- CdZnSeS (space group R3m), wavelength: 405, thickness: 500, diameter: 20, bias: 1.2, gap: HSE06, bands: semilocal: a photodiode's simulation (drift-diffusion, with HSE06's gap and AMSET on r2SCAN's bands) photodiode quantum efficiency (QE) at 405 nm 98 %, saturation photocurrent density 7027.2 A/cm²
- CsNdO2 (space group P63/mmc), carriers: electrons: PBEsol, with HSE06's band energies acoustic phonon contribution to electron resistivity (to the nearest 5%) 0.00 %, conduction-band density-of-states mass from the HSE06 band structure 1.18 m0